Calculated properties

Mg2TiGeO6 in R3 by PET-OMAD-S (machine-learned potential) -> bulk modulus B 171 GPa
Sc5C in R-3m by DFT-PBEsol -> bulk modulus B 66 GPa
HfTa3P4 in Pm-3m by DFT-PBEsol -> bulk modulus B 186 GPa
BaPd3Au2 in P6/mmm by PET-OMat-S (machine-learned potential) -> bulk modulus B 92 GPa
Ag4CuIn in P3m1 by DFT-r2SCAN -> bulk modulus B 94 GPa
Sr2SnPbSi in Pm by DFT-PBEsol -> bulk modulus B 37 GPa
SrMgAgSn2 in I-4m2 by DFT-HSE06 -> bulk modulus B 48 GPa
V3CrRu4 in Im-3m by DFT-r2SCAN (remark: doubtful) -> bulk modulus B 248 GPa